First-principles data

compound & space group & system & theory & result \\
\hline
CdZn2HgSeTe3 & Cm & under biaxial strain of +2% in the (001) plane & DFT (PBEsol) & energy relative to the unstrained cell 3.628 meV/atom; mean in-plane stress, positive in tension 0.969 GPa \\
AgAlO2 & P63/mmc & +2.25% uniaxial strain along [1-100], other dimensions held & DFT (PBEsol) & energy relative to the unstrained cell 4.628 meV/atom; uniaxial stress, positive in tension 6.282 GPa \\
Rb2SeBr4 & I4/mmm & under biaxial strain of +2% in the (110) plane & SG4 & energy relative to the unstrained cell 1.302 meV/atom; mean in-plane stress, positive in tension 0.290 GPa \\
WMo3S6Te2 & P3m1 & under biaxial strain of +1.2% in the (0001) plane & r2SCAN+rVV10 & energy relative to the unstrained cell 4.381 meV/atom; mean in-plane stress, positive in tension 2.893 GPa \\
ZnIn4N4S & R3m & under biaxial strain of +2% in the (0001) plane, other dimensions fixed & DFT (r2SCAN) & energy relative to the unstrained cell 11.83 meV/atom; mean in-plane stress, positive in tension 5.562 GPa \\
SiC & I2_12_12_1 & under biaxial strain of +0.5% in the (001) plane & non-SCC DFTB (tight binding) & energy relative to the unstrained cell 0.600 meV/atom; mean in-plane stress, positive in tension 1.622 GPa \\
dehydroxylated pyrophyllite (Al2Si4O11) & - & under biaxial strain of +2.25% in the (001) plane, other dimensions fixed & rVV10 & energy relative to the unstrained cell 12.34 meV/atom; mean in-plane stress, positive in tension 6.803 GPa \\
AlGaSnI6 & R3 & +1% uniaxial strain along [1-100] & rVV10 & energy relative to the unstrained cell 0.231 meV/atom; uniaxial stress, positive in tension 0.172 GPa \\